Computed values

We ran rSCAN on a neutral iridium vacancy in IrCu$_{2}$Al$_{3}$ (Cmmm) (24-atom host supercell, chemical potentials taken from the elemental phases) (remark: doubtful: it includes the strain energy of another functional's geometry) and found that its formation energy is 1.79 eV.
When the (11-20) surface of Al2PAs (R3m) (15.8 Å film) is calculated with vdW-DF-cx, the ionization potential is 5.36 eV.
We ran PW91 on the (100) facet of γ-TaNO (d$_{slab}$ = 18.6 Å) (remark: doubtful: it includes the strain energy of another functional's geometry) and found that its surface energy is 0.98 J/m2.
When zirconium on the protactinium site in PaPt$_{3}$ (P6$_{3}$/mmc) (1 in every 6 substituted) is calculated with r2SCAN+D3(BJ)-ATM, the density of states within about 0.4 eV of the Fermi level is 0.452 states/eV per atom.
When Hf4AuCu (C2/m) is calculated with PET-OMAD-S (machine-learned potential), the bulk modulus is 126 GPa.
When the (11$\bar{2}$0) facet of GaAl$_{3}$O$_{6}$ (R$\bar{3}$) (d$_{slab}$ = 4.9 Å) is calculated with r²SCAN, the surface energy is 1.64 J/m2.
When a neutral copper vacancy (site 1 of 2) in Mg$_{3}$CdCu$_{8}$ (P$\bar{4}$m2) (24-atom host supercell, chemical potentials taken from the elemental phases) is calculated with LDA (remark: doubtful: it includes the strain energy of another functional's geometry), the formation energy is 1.21 eV.
When Fe substituting for Mn in InMnH3 (R3m) (25% Fe) is calculated with PBE, the density of states within about 0.4 eV of the Fermi level is 0.331 states/eV per atom, the spin polarisation near the Fermi level is -13.03 %, the net spin moment of the cell is 4.189 μB and the largest spin moment on one atom is 1.091 μB.
We ran MACE-MPA-0 (machine-learned potential) on a neutral lead vacancy in cubic antiperovskite Sr$_{3}$PbO (40-atom host supercell, chemical potentials taken from the elemental phases) and found that its formation energy is 3.19 eV.
We ran r2SCANh on ZrSnS4 (P2/m) and found that its calculated smallest direct gap is 1.325 eV.
We ran PBEsol on the (100) surface of MnP-type NiSi (Pnma) (10.3 Å film) and found that its density of states within about 0.2 eV of the Fermi level is 0.414 states/eV per atom.
When the (10$\bar{1}$0) facet of C14 HfCr$_{2}$ (d$_{slab}$ = 8.6 Å) is calculated with r2SCAN+rVV10, the work function is 3.75 eV.
We ran r²SCAN on silver on the iridium site (site 2 of 2) in VIr$_{3}$ (I4/mmm) (1 in every 24 substituted) and found that its lattice constant a is 3.831 Å, its lattice constant c is 7.607 Å, its mean distance from the doped site to its 12 nearest neighbours is 2.764 Å and its change in volume per atom is 0.721 %.
When the (100) facet of ε-dititanium nitride (P4$_{2}$/mnm) (d$_{slab}$ = 5.0 Å) is calculated with PBE, the mean distance to the nearest neighbour is 2.021 Å, the distance between the film's outermost nuclei is 3.742 Å and the shortest distance between two atoms is 1.978 Å.
When Co6Ni2SiGe3 (Pm) is calculated with r²SCAN, the magnetic moment is 0.42 μB/atom.
We ran vdW-DF-cx on a 2D slab of orthorhombic Sn2AsBr (Pmn21) (2 monolayers) and found that its electron affinity is 4.79 eV.
We ran PBEsol on LiCuS (P4$_{2}$/mmc) and found that its formation energy is -0.73 eV/atom.
When a neutral nitrogen self-interstitial in beta-trigermanium tetranitride (P6$_{3}$/m) (simulation box of 42 atoms) is calculated with r²SCAN, the net spin moment of the cell is 1 μB and the largest spin moment on one atom is 0.444 μB.
When the (100) facet of lithium aluminum tetrabromide (Cmmm) (d$_{slab}$ = 16.8 Å) is calculated with SCAN, the ionization potential is 6.38 eV.
When gold on the iridium site in TaIrCo$_{2}$ (P4/mmm) (1 in every 8 substituted) is calculated with PBE, the substitution energy is 1.07 eV.
When the (101) facet of zinc gallium sulfide (I$\bar{4}$2m) (d$_{slab}$ = 18.6 Å) is calculated with PBE, the calculated band gap is 1.95 eV.
When Be$_{2}$SiGeAs$_{4}$ (I$\bar{4}$) is calculated with HSE06, the calculated widest gap near the Fermi level is 1.250 eV and the calculated gap between filled and empty levels is 1.250 eV.
When MgHgZnTe3 (P3m1) is calculated with HSE06@PBE, the calculated smallest direct gap is 1.250 eV.
We ran vdW-DF-cx on the (100) facet of iron diboride (Pnma) (d$_{slab}$ = 7.2 Å) and found that its calculated band gap is 0.00 eV.
When a (111) surface slab of Mg$_{3}$Cd (thickness ≈ 8 Å, Ag substituted for the outermost Cd) is calculated with PBE+D3 (remark: doubtful), the density of states within about 0.2 eV of the Fermi level is 0.565 states/eV per atom.
When the (11$\bar{2}$0) facet of AlBSb$_{2}$ (R3m) (d$_{slab}$ = 8.0 Å) is calculated with r²SCAN, the surface energy is 0.53 J/m2.
When Au substituting for Pb in Ca3PbF8 (P4/mmm) (1 in 4) is calculated with PBE+D3(BJ), the net spin moment of the cell is 1 μB and the largest spin moment on one atom is 0.606 μB.
When lead on the antimony site (site 3 of 5) in BiSb$_{5}$Te$_{6}$ (P3m1) (1 in every 15 substituted) is calculated with PBE+D3(BJ) (remark: doubtful), the substitution energy is -0.21 eV.
We ran LDA on a neutral In vacancy in zinc-blende InSb (F-43m) (32-atom cell, Sb-rich) (remark: doubtful: it includes the strain energy of another functional's geometry) and found that its formation energy is 2.57 eV.
We ran PET-OMAD-S (machine-learned potential) on the (010) facet of ScInN$_{2}$ (Cmmm) (d$_{slab}$ = 11.5 Å) and found that its surface energy is 1.09 J/m2.
When LaYTaNbO8 (C2) is calculated with HSE06@PBE, the calculated band gap is 5.63 eV.
When Na$_{3}$TlTe$_{3}$ (Pm$\bar{3}$m) is calculated with PBE, the volume is 35.9 Å³/atom.